{"compound": "K2Pd3Te4", "space_group": "Fmmm", "system": "Se substituting for Te, 1 in 16", "method": "r²SCAN+D3(BJ)", "calculated largest spacing between adjacent energy levels near the Fermi level [eV]": 0.278, "calculated ε(lowest unoccupied) − ε(highest occupied) [eV]": 0.278}
{"compound": "NiPSe3", "space_group": "C2/m", "system": "2D slab, layer number N = 1", "method": "HSE06", "remark": "not the ground state", "calculated bandgap [eV]": 1.72, "lab value": "bulk NiPSe3 (C2/m): optical gap = 1.2 eV"}
{"compound": "AlAu5Mn", "space_group": "P4/mmm", "system": "point defect Au_Mn^{0}, periodic cell with 28 atoms", "method": "r2SCAN", "average outward breathing displacement of the defect's nearest neighbours [Å]": 0.025, "maximum displacement of a host atom from its unrelaxed position [Å]": 0.037}
{"compound": "Al4InAs3Sb2", "space_group": "Cm", "system": "(010) slab, 8.4 Å slab", "method": "PBEsol", "calculated Eg^dir [eV]": 1.129}
{"compound": "Ga5MnZr", "space_group": "P4/mmm", "system": "point defect Pb_Ga (12-fold site), 1 in every 20 substituted", "method": "PBEsol", "unit-cell edge length a [Å]": 4.130, "lattice constant c [Å]": 6.715, "⟨dNN⟩ (dopant site, 12-fold coordination) [Å]": 3.014, "relative change in volume per atom [%]": 2.515}
{"compound": "minium (Pb3O4)", "system": "point defect P_O (site 2 of 2), 1 in every 16 substituted", "method": "MACE-MPA-0 (machine-learned potential)", "substitution energy [eV]": 4.10}
{"compound": "Nb4Li3CsS12", "space_group": "Im-3", "method": "SCAN", "remark": "doubtful: it includes the strain energy of another functional's geometry", "E_f [eV atom⁻¹]": -1.10}
{"compound": "Co2NbTe3", "space_group": "P21/m", "system": "2D slab, thickness of 2 layers", "method": "r²SCAN+rVV10", "magnetic moment per atom [μB/atom]": 0.41}
{"compound": "Ba3Au3Ag2", "space_group": "Cmcm", "system": "(010) surface, 11.6 Å film", "method": "MACE-MPA-0 (machine-learned potential)", "surface formation energy [J/m2]": 0.37}
{"compound": "LaCoGe3", "space_group": "I4mm", "system": "(100) surface, 6.5 Å film", "method": "MACE-MPA-0 (machine-learned potential)", "surface formation energy [J/m2]": 1.02}
{"compound": "CuAgLa", "space_group": "C2/m", "system": "(001) slab, 11.5 Å slab", "method": "PBEsol", "electronic density of states near the Fermi level (within about 0.2 eV) [states/eV per atom]": 0.692}
{"compound": "In2Te", "space_group": "Cmcm", "system": "(010) surface, 12.9 Å film", "method": "r2SCAN", "calculated bandgap [eV]": 0.00}
{"compound": "AlIn3N3As", "space_group": "Pm", "method": "r2SCAN", "unit-cell edge length a [Å]": 5.576, "lattice parameter b [Å]": 3.513, "lattice constant c [Å]": 7.146}
{"compound": "AgCu4Zn8", "space_group": "C2/m", "system": "neutral Ag-on-Cu antisite, 26-atom cell", "method": "r2SCAN", "average outward breathing displacement of the defect's nearest neighbours [Å]": 0.071, "maximum displacement of a host atom from its unrelaxed position [Å]": 0.085}
{"compound": "Mg2Sn5", "space_group": "P4/mbm", "system": "(101) surface, 7.7 Å film", "method": "EV93", "electronic density of states near the Fermi level (within about 0.2 eV) [states/eV per atom]": 0.456}
{"compound": "V2CrS4", "space_group": "P-1", "system": "point defect I_S (5-fold site), 1 in every 16 substituted", "method": "PBEsol", "unit-cell edge length a [Å]": 3.199, "lattice parameter b [Å]": 5.820, "lattice constant c [Å]": 6.382, "⟨dNN⟩ (dopant site, 5-fold coordination) [Å]": 2.659, "relative change in volume per atom [%]": 3.277}